First-principles data

[MACE-MPA-0+D3(BJ) (machine-learned potential)] monoclinic indium gallium aluminum antimonide InGaAl₄Sb₆ in Pm, Hg_In center, 1 out of 4: substitution energy E_sub = 0.56 eV
[MACE-MPA-0 (machine-learned potential)] orthorhombic TlO₄Br in Pnma, Cd_Tl center, 1 out of 4 (remark: doubtful: it relaxed to a cell whose proportions differ from the given one's by over 8%): substitution energy E_sub = 0.08 eV
[DFT (PBEsol)] orthorhombic francium palladium telluride Fr₂Pd₃Te₄ in Fmmm, Cs_Fr center, 1 out of 8: substitution energy E_sub = -0.15 eV
[DFT (PBEsol)] tetragonal intermetallic MnFeCo₂Ni₄ in P-4m2, Mo_Mn center, 1 out of 4: substitution energy E_sub = -0.15 eV
[HSE06 hybrid DFT] Nb2MoSi2 in P4/mbm, W substituting for Mo, 1 in 6: substitution energy E_sub = 0.31 eV
[r2SCAN meta-GGA] Ag2HgSiS2Se2 in Fmm2, Te substituting for S, 1 in 8: substitution energy E_sub = 0.65 eV
[BEEF-vdW] orthorhombic intermetallic Mn₂Zn₅Ga in Pbam, Hg_Ga center, 1 out of 4 (remark: doubtful: it includes the strain energy of another functional's geometry): substitution energy E_sub = 1.40 eV
[DFT (PBEsol)] MgYAu2 in P63/mmc, Cd substituting for Mg, 1 in 8: substitution energy E_sub = 0.41 eV